Sr₄In₃Ge (Amm2)
functional: r²SCAN
root mean square Fermi velocity: 2.05 10⁵ m/s
plasma frequency along the a axis: 0.28 eV
plasma frequency along the b axis: 0.67 eV
plasma energy along the c direction: 0.47 eV

Al2SiTe (C2/m)
functional: r2SCAN+rVV10
magnetic moment per atom: 0.0 Bohr magnetons per atom

FeAs₂O₆ (P-31m)
functional: r2SCAN+U
shear elastic modulus: 76 GPa
E-modulus: 196 GPa

La₄Te₃ (I-43d)
functional: r2SCAN+rVV10
shear elastic modulus: 34 GPa
E-modulus: 87 GPa

Sc₃PtCu₂ (P-3m1)
functional: r²SCAN
crystal density: 7.36 g/cm^3
energy above the convex hull of competing phases: -8 meV atom⁻¹
cohesive energy per atom: 4.92 eV per atom
total DOS at the Fermi energy: 0.54 per eV per atom

Pb₃ZnNb₂O₉ (Cm)
functional: HSE06, on the structure from r2SCAN
high-frequency dielectric constant (HSE06): 5.52

Y2Sc2O (P4/mmm)
functional: isotropic Eliashberg theory in r2SCAN
T_c (isotropic Migdal–Eliashberg): 1.6 K

La2AgZn3 (Fmmm)
functional: r²SCAN
heat of formation: -0.4 eV per atom